{"formula": "transition state for conversion of SiClI3 and HI into SiI4 and HCl by homogeneous vapor-phase protonolysis", "case": "singlet reaction channel", "xc": "ωB97X-D3(BJ)", "imaginary-mode wavenumber (magnitude) [cm⁻¹]": 390, "total Hirshfeld charge of the reactant 1 fragment [e]": 0.04}
{"formula": "transition state of the gas-phase protolysis Ir(hfac)(CO)2 + N2H4 → Ir(NH2NH)(CO)2 + Hhfac", "case": "singlet path, step 2 of 2; Hhfac: hexafluoroacetylacetone (enol), hfac: hexafluoroacetylacetonate", "xc": "ωB97X-D3(BJ)", "imaginary-mode wavenumber (magnitude) [cm⁻¹]": 580, "total Hirshfeld charge of the reactant 1 fragment [e]": -0.33}
{"formula": "the transition state of the gas-phase abstraction HfI4 + GeH3 → HfI3 + GeH3I", "case": "doublet path", "xc": "ωB97X-D3(BJ)", "imaginary-mode wavenumber (magnitude) [cm⁻¹]": 50, "total Hirshfeld charge of the reactant 1 fragment [e]": -0.22, "fragment spin population of reactant 1": 0.97}
{"formula": "the transition state of the gas-phase ligand exchange IrH3F3 + SiH4 → IrH4F2 + SiH3F", "case": "quartet path, step 1 of 2", "xc": "ωB97X-D3(BJ)", "imaginary-mode wavenumber (magnitude) [cm⁻¹]": 92, "internuclear distance R(F–Si) of the additional bond between the two reactant fragments [angstrom]": 2.18, "F-Si Mayer bond order (extra bond between the reactants)": 0.31, "total Hirshfeld charge of the reactant 1 fragment [e]": -0.12, "fragment spin population of reactant 1": 2.04}
{"formula": "transition state of the gas-phase oxidative addition Ru(C2H5)Cp(CO) + HBr → RuH(C2H5)CpBr(CO)", "case": "singlet reaction channel", "xc": "ωB97X-D3(BJ)", "imaginary-mode wavenumber (magnitude) [cm⁻¹]": 635, "total Hirshfeld charge of the reactant 1 fragment [e]": -0.15}
{"formula": "transition state of the gas-phase abstraction Sb(N(CH3)2)3 + CH3 → Sb(CH3NCH2)(N(CH3)2)2 + CH4", "case": "doublet-state reaction", "xc": "ωB97X-D3(BJ)", "imaginary-mode wavenumber (magnitude) [cm⁻¹]": 1434, "total Hirshfeld charge of the reactant 1 fragment [e]": 0.06, "fragment spin population of reactant 1": 0.45}
{"formula": "the transition state of the gas-phase ligand exchange Al(CH3)2Cl + Si(CH3)3(N(CH3)2) → Al(N(CH3)2)(CH3)Cl + Si(CH3)4", "case": "singlet path", "xc": "ωB97X-D3(BJ)", "imaginary-mode wavenumber (magnitude) [cm⁻¹]": 208, "internuclear distance R(Al–Si) of the additional bond between the two reactant fragments [angstrom]": 2.77, "Al-Si Mayer bond order (extra bond between the reactants)": 0.15, "total Hirshfeld charge of the reactant 1 fragment [e]": -0.07}
{"formula": "transition state for the gas-phase ligand-exchange reaction Hf(C2H5)Cl3 + Zn(C2H5)2 → Hf(C2H5)2Cl2 + Zn(C2H5)Cl", "case": "singlet reaction channel", "xc": "ωB97X-D3(BJ)", "imaginary-mode wavenumber (magnitude) [cm⁻¹]": 37, "internuclear distance R(Hf–H) of the additional bond between the two reactant fragments [angstrom]": 2.28, "Hf-H Mayer bond order (extra bond between the reactants)": 0.14, "internuclear distance R(Cl–Zn) of the additional bond between the two reactant fragments [angstrom]": 2.81, "Cl-Zn Mayer bond order (extra bond between the reactants)": 0.16, "total Hirshfeld charge of the reactant 1 fragment [e]": -0.15}
{"formula": "gas-phase silylation TS for CuI + SiHCl3 → Cu(SiCl3) + HI", "case": "singlet reaction channel", "xc": "ωB97X-D3(BJ)", "imaginary-mode wavenumber (magnitude) [cm⁻¹]": 839, "internuclear distance R(Cu–H) of the additional bond between the two reactant fragments [angstrom]": 1.46, "Cu-H Mayer bond order (extra bond between the reactants)": 0.59, "total Hirshfeld charge of the reactant 1 fragment [e]": 0.19}
{"formula": "transition state for the insertion reaction SiCl(CH3)3 + SiHCl → CH3SiHClSiCl(CH3)CH3 in the gas phase", "case": "singlet reaction channel", "xc": "ωB97X-D3(BJ)", "imaginary-mode wavenumber (magnitude) [cm⁻¹]": 318, "total Hirshfeld charge of the reactant 1 fragment [e]": 0.04}
{"formula": "transition state of the gas-phase protolysis MnCp2 + HBr → MnCpBr + CpH", "case": "sextet path", "xc": "ωB97X-D3(BJ)", "imaginary-mode wavenumber (magnitude) [cm⁻¹]": 49, "total Hirshfeld charge of the reactant 1 fragment [e]": -0.07, "fragment spin population of reactant 1": 4.94}
{"formula": "transition state for the gas-phase ligand-exchange reaction RhCl3 + SiH2Cl2 → RhHCl2 + SiHCl3", "case": "singlet reaction channel", "xc": "ωB97X-D3(BJ)", "imaginary-mode wavenumber (magnitude) [cm⁻¹]": 46, "internuclear distance R(Rh–Si) of the additional bond between the two reactant fragments [angstrom]": 2.19, "Rh-Si Mayer bond order (extra bond between the reactants)": 0.94, "internuclear distance R(Rh–H) of the additional bond between the two reactant fragments [angstrom]": 1.78, "Rh-H Mayer bond order (extra bond between the reactants)": 0.34, "total Hirshfeld charge of the reactant 1 fragment [e]": -0.39}
{"formula": "the transition state of the gas-phase protolysis Rh(C2H4)2Cp + PH3 → Rh(C2H4)2(PH2) + CpH", "case": "singlet path", "xc": "ωB97X-D3(BJ)", "imaginary-mode wavenumber (magnitude) [cm⁻¹]": 1159, "total Hirshfeld charge of the reactant 1 fragment [e]": 0.00}
{"formula": "the transition state of the gas-phase reaction MoO2(acac)2 + cyclo[NHSiH2NHSiH2] → MoO(cyclo[NSiH2NHSiH2])(acac)2(OH)", "case": "singlet path; second reactant: a molecular model of a silazane ring of two Si; surface modeled: silicon nitride; acac: acetylacetonate", "xc": "ωB97X-D3(BJ)", "imaginary-mode wavenumber (magnitude) [cm⁻¹]": 1505, "total Hirshfeld charge of the reactant 1 fragment [e]": 0.08}
{"formula": "the transition state of the gas-phase ligand exchange WO(CH3)F3 + Al(CH3)3 → WO(CH3)2F2 + Al(CH3)2F", "case": "singlet path", "xc": "ωB97X-V", "imaginary-mode wavenumber (magnitude) [cm⁻¹]": 61, "total Hirshfeld charge of the reactant 1 fragment [e]": -0.12}
{"formula": "transition state for the gas-phase ligand-exchange reaction SiF3CH3 + Al(CH3)3 → SiF2(CH3)2 + Al(CH3)2F", "case": "singlet reaction channel", "xc": "ωB97X-D3(BJ)", "imaginary-mode wavenumber (magnitude) [cm⁻¹]": 102, "internuclear distance R(Si–Al) of the additional bond between the two reactant fragments [angstrom]": 2.78, "Si-Al Mayer bond order (extra bond between the reactants)": 0.12, "total Hirshfeld charge of the reactant 1 fragment [e]": -0.15}